Al₁₀InGaN₁₂ [C2/m, No. 12] by PW91 (remark: doubtful: it includes the strain energy of another functional's geometry) -> energy of mixing from Al5InN6 and Al5GaN6 in the C2/m structure 5.191 meV/atom